Calculated properties

[r2SCAN+rVV10] (2×1)-O/Mo(110) with 1/2 ML of O at 3-fold sites, reaction Hf(NEtMe)4 → Hf(NEtMe)3* + NEtMe* (Hf(NEtMe)4 = tetrakis(ethylmethylamido)hafnium), 1.12 nm² supercell (remark: not checked against measurements): E(adsorbed products) − E(separated reactants) = -2.87 eV
[RPBE//r2SCAN+rVV10] bare TaN(100), cubic phase, distorted, reaction HfCp(OMe)3 → C8H13HfO3* + H* (by C-H scission, on the surface's metal atoms; HfCp(OMe)3 = (cyclopentadienyl)trimethoxohafnium), 1.54 nm² supercell (remark: not checked against measurements; a structure isn't fully relaxed; its electronic state is in doubt; the ideal slab's distortion is peculiar to this cell): E(adsorbed products) − E(separated reactants) = -1.07 eV
[rev-vdW-DF2//r2SCAN+rVV10] hydroxylated w-ZnO(0001) with 5.6 bridging OH nm⁻², reaction [C4H9S]* + HfCl4 → Cl* + [C4H9S]HfCl3 at a full inhibitor layer of butanethiol (bound by BuSH + OH* → C4H9S* + H2O; 5.5 per nm²), less one molecule per cell,, 1.44 nm² supercell (remark: not checked against measurements; other bonds change too; the polar slab has an unscreened field): ΔE_r for non-interacting reactants going to non-interacting products = 1.38 eV
[optB88-vdW//r2SCAN+rVV10] Ta(110) (clean surface), reaction SiMe3(NMe2) → SiMe3* + NMe2* (SiMe3(NMe2) = (dimethylamino)trimethylsilane), 1.23 nm² supercell (remark: not checked against measurements): E(adsorbed products) − E(separated reactants) = -1.85 eV
[rev-vdW-DF2//r2SCAN+rVV10] a-HfO₂ (6.7 OH/nm²), reaction O-H* + HfCl4 → O-HfCl3* + HCl at a full inhibitor layer of phenylphosphonic acid (bound by PhPO3H2 + OH* → PC6H5O3* + H* + H2O; 3.3 per nm²), 1.19 nm² supercell (remark: not checked against measurements; one patch of a glass that a learned potential made): E(adsorbed products) − E(separated reactants) = -0.33 eV, ΔE_r for non-interacting reactants going to non-interacting products = -0.58 eV
[HSE06-D3(BJ)//r2SCAN+rVV10] Si(110), with one H on each top Si atom, reaction Si-H* + HfCl4 → Si-Cl* + HfHCl3, 1.25 nm² cell (remark: not checked against measurements): E(adsorbed products) − E(separated reactants) = 0.51 eV, ΔE_r for non-interacting reactants going to non-interacting products = 1.10 eV, desorption energy E_des of the gas-phase product = 0.59 eV
[r2SCAN+rVV10] W(110) (clean surface), reaction TaCl5 → TaCl4* + Cl* at a full inhibitor layer of aniline (bound by aniline → C6H6N* + ½ H2; 2.7 per nm²), 1.48 nm² supercell (remark: not checked against measurements): E(adsorbed products) − E(separated reactants) = -1.36 eV
[r2SCAN+rVV10] α-cristobalite SiO₂(101) surface with 4.9 NH₂ groups per nm², reaction N-H* + Hf(NEtMe)4 → N-Hf(NEtMe)3* + HNEtMe (Hf(NEtMe)4 = tetrakis(ethylmethylamido)hafnium), 1.63 nm² supercell (remark: not checked against measurements; the slab has a lower form; the surface is metastable, as it has a lower form): E(adsorbed products) − E(separated reactants) = -1.23 eV, ΔE_r for non-interacting reactants going to non-interacting products = -0.72 eV, desorption energy E_des of the gas-phase product = 0.52 eV
[optB88-vdW//r2SCAN+rVV10] bare Ru(0001), reaction [C4H9S]* + AlH3(NMe3) → H* + [C4H9S]AlH2(NMe3)* (AlH3(NMe3) = trihydrido(trimethylamine)aluminium) at a full inhibitor layer of butanethiol (bound by BuSH → C4H9S* + ½ H2; 5.7 per nm²), less one molecule per cell,, 1.57 nm² cell (remark: not checked against measurements; other bonds change too): E(adsorbed products) − E(separated reactants) = -2.21 eV, ΔE_r for non-interacting reactants going to non-interacting products = 0.71 eV
[optB88-vdW//r2SCAN+rVV10] β-Si3N4(0001) with 6.0 Cl and 6.0 NH per nm², reaction MoF6 → MoF5(Cl)* + F* (in which the surface's Si-Cl bond parts, with what it took from the surface in brackets), 1.50 nm² cell (remark: not checked against measurements; a product has no bond to the surface, and might desorb): E(adsorbed products) − E(separated reactants) = -0.78 eV
[optB88-vdW//r2SCAN+rVV10] Rh(111) (clean surface), reaction SiMe3(NMe2) → SiMe3* + NMe2* (SiMe3(NMe2) = (dimethylamino)trimethylsilane), 0.99 nm² supercell (remark: not checked against measurements; its electronic state is in doubt; r2SCAN+rVV10's magnetism here may be an artefact): E(adsorbed products) − E(separated reactants) = -1.54 eV
[RPBE//r2SCAN+rVV10] bare TiN(100), reaction Ru(acac)2(CO)2 → Ru(acac)(CO)2* + acac* (Ru(acac)2(CO)2 = bis(acetylacetonato)dicarbonylruthenium), 1.78 nm² cell (remark: not checked against measurements): E(adsorbed products) − E(separated reactants) = -0.77 eV
[r2SCAN+rVV10] amorphous MoO₃ with an OH density of 4.1 nm⁻², as a model of native Mo oxide, reaction [C2H3O2]* + Ru(EtCp)2 → EtCp* + [C2H3O2]Ru(EtCp)* (Ru(EtCp)2 = bis(ethylcyclopentadienyl)ruthenium) at a full inhibitor layer of acetic acid (bound by AcOH + OH* → C2H3O2* + H2O; 4.1 per nm²), less one molecule per cell,, 1.46 nm² supercell (remark: not checked against measurements; a structure isn't fully relaxed; one patch of a glass that a learned potential made; the reference layer relaxed to a lower form): E(adsorbed products) − E(separated reactants) = 1.28 eV
[optB88-vdW//r2SCAN+rVV10] OH-covered wurtzite CoO(0001) (5.7 bridging OH/nm²) as a model for the native oxide on Co, reaction [C6H6N]* + MoO2Cl2 → Cl* + [C6H6N]MoO2Cl at a full inhibitor layer of aniline (bound by aniline + OH* → C6H6N* + H2O; 3.6 per nm²), less one molecule per cell,, 1.40 nm² supercell (remark: not checked against measurements; this method nearly closes the oxide's gap): E(adsorbed products) − E(separated reactants) = -1.90 eV
[optB88-vdW//r2SCAN+rVV10] Cu(111) (clean surface), reaction Mo(C6H6)2 → Mo(C6H6)* + C6H6*, 0.88 nm² supercell (remark: not checked against measurements; a structure isn't fully relaxed): E(adsorbed products) − E(separated reactants) = -1.03 eV
[optB88-vdW//r2SCAN+rVV10] bare Pnma-NiSi(010) (b < a, c), reaction [C6H5N]H* + Hf(NMe2)4 → [C6H5N]Hf(NMe2)3* + HNMe2 (Hf(NMe2)4 = tetrakis(dimethylamido)hafnium) at a full inhibitor layer of aniline (bound by aniline → C6H6N* + H*; 2.7 per nm²), 1.13 nm² supercell (remark: not checked against measurements; other bonds change too; the slab has a lower form): E(adsorbed products) − E(separated reactants) = -0.90 eV, ΔE_r for non-interacting reactants going to non-interacting products = -0.02 eV